Computed values

According to r²SCAN, monoclinic copper nickel tin oxide (Cu₂NiSnO₄) (P2/m) (90° spin spiral) has a magnetic moment of 0.00 μB per atom.
According to r2SCAN+rVV10, triclinic F₆FeGe₂ (P-1) (-2% isotropic strain within the (001) plane) has a magnetic moment of 0.44 μB per atom.
At the PBEsol level, orthorhombic MnFe₁₁Pt₂Pd₂ intermetallic (Amm2) (biaxially strained by -2.4% in the (100) plane, cell otherwise fixed) shows a magnetic moment of 2.01 μB per atom.
At the rev-vdW-DF2 level, rhombohedral manganese zirconium oxide (MnZr₃O₈) (R-3m) (cell parameters taken from MnRh₃O₈) shows a magnetic moment of 0.25 μB per atom.
According to LDA, tetragonal USn intermetallic (P4/mmm) has a magnetic moment of 0.97 μB per atom.
At the PBEsol level, tetragonal CeFSe (P4/nmm) (cell parameters taken from CeSF) shows a magnetic moment of 0.30 μB per atom.
According to PBEsol+SOC, tetragonal MnAu₅Al intermetallic (P4/mmm) has a magnetic moment of 0.00 μB per atom.
According to r²SCAN, Mn6GaGe (P4/mmm) (-2% biaxial strain in the (100) plane) has a magnetic moment of 0.41 μB per atom.
According to PBEsol, UNi2P2 (I4/mmm) (+2.25% uniaxial strain along [110], other dimensions held) has a magnetic moment of 0.36 μB per atom.
At the r2SCAN+rVV10 level, monoclinic vanadium platinum sulfide (VPt₃S₈) (C2/m) shows a magnetic moment of 0.10 μB per atom.
According to PBEsol, cubic Ru₅Ni₃ intermetallic (Im-3m) has a magnetic moment of 0.09 μB per atom.
According to optB88-vdW, tetragonal Au₂CoSn intermetallic (P4/mmm) has a magnetic moment of 0.37 μB per atom.